Computed values

Calculations on ordered Al₀.₅In₀.₅N (space group R3m, no. 160) with DFT (PBEsol) yield a calculated bandgap energy of 0.82 eV. As measured, Al0.5In0.5N (alloy, wurtzite, P63mc) has an optical gap of 2.56 eV (film, sputtered on sapphire, degenerate n-type 10^20-10^21 cm-3, Burstein-Moss shifted).